compound	space group	case	theory	remark	result
quartz (silica)	#154	phosphorus-for-silicon substitution paired with a sulfur-for-oxygen substitution, charge 0, spin 1/2, about C1 symmetry, nucleus: O with 2 Si at 1.61 Å, 4.81 Å from the atom with the most spin	DFT-HSE06	this charge is never the stable one	isotropic ¹⁷O hyperfine coupling a -8.80 MHz; axial ¹⁷O hyperfine coupling b (A∥ = a + 2b) -1.63 MHz; quadrupole coupling eQVzz/h of ¹⁷O -5.63 MHz; field-gradient asymmetry η 0.27; net spin on the atom (in its Voronoi cell) 0.016 electrons; net s spin on the atom (in its PAW sphere) 0.001 electrons
aniline adsorbed on GaN(0001), with three F for every four top Ga atoms	-	coverage 0.95 per nm², intact	r²SCAN+rVV10	the slab has an unscreened polarization field; a bond of the surface opens	net Bader charge on the adsorbate 0.50 e; vacuum level shift on adsorption -0.71 eV
corundum (aluminum oxide)	-	platinum-for-aluminum substitution	DFT-HSE06	spin-orbit coupling matters here, and is left out; less sure for a partly filled d or f shell; an unsure finite-size correction; the host's gap may be too narrow	transition level above valence band (-3/-5) 7.53 eV; transition level below conduction band (-3/-5) 0.59 eV
low-density a-InGaZnO4 (ρ = 5.24 g/cm³)	-	metal with a share of the trapped electrons at an O vacancy holding one H (charge -1; with two electrons trapped on metals)	HSE06 ΔSCF on r²SCAN geometries	not checked against measurements; a learned potential made the glass; without the cell's charged background, about 0.2 eV higher per unit of positive charge; some sites may ionize in a larger cell; most sites are probably less stable than at charge +1	core-level Zn 2p binding-energy shift (relative to its element's mean in the defect-free film, mean over the 3 sites where it's bonded to 2 O and 1 H) 0.36 eV; core-level Zn 2p binding-energy shift (relative to its element's mean in the defect-free film, mean over the 7 sites where it's bonded to 3 O) -0.24 eV